Simulation summary

Calculations on SnPt3HfSc2Sb2 (P-4m2) with r2SCAN+rVV10 yield a magnetic moment per atom of 0.00 μB/atom.
With r2SCAN+rVV10, we obtain for TlMoO3 (Pm-3m) a cell volume per atom of 12.5 Å^3/atom.
Calculations on As on Se's site in CsCdScSe3 (Cmcm) with the study of a defect (r2SCAN, along one configuration coordinate) yield a full width at half-maximum (FWHM) of the defect-related PL band at room temperature of 0.48 eV and a defect electron-phonon coupling strength (Huang-Rhys S) of 37.7.
Calculations on RhBa2H2 (I4/mmm) with r2SCAN+rVV10 (remark: the magnetic order is undecided) yield a maximum local magnetic moment of 0.04 Bohr magnetons, a magnetization of 0.07 T and a magnitude of the spin polarization at the Fermi level of 17 %.
Calculations on the (10-11) surface of Pr3Si2 (R-3) with DFT-PBEsol yield a γ_surf of 0.94 J/m2.
With DFT-r2SCAN, we obtain for a neutral In-site vacancy in Ti4In2N5 (R-3m) (indium chemical potential at its upper limit) a formation energy E_f of 0.45 eV.
With DFT-HSE06, we obtain for half-Heusler TaFeSb (F-43m) a calculated smallest direct gap of 2.42 eV.
Calculations on RbSc4TiB8O2 (R-3m) with r2SCAN+rVV10 yield a cell volume per atom of 10.8 Å^3/atom.